DFT results

## SnIn2Ag2Sb in R3m
r2SCAN meta-GGA results
ρ: 7.566 g/cm³
⟨dNN⟩: 2.880 Å
cell parameter a: 4.601 Å
lattice parameter c: 24.63 Å
average distance from the Ag site to its 8 nearest neighbors: 2.911 Å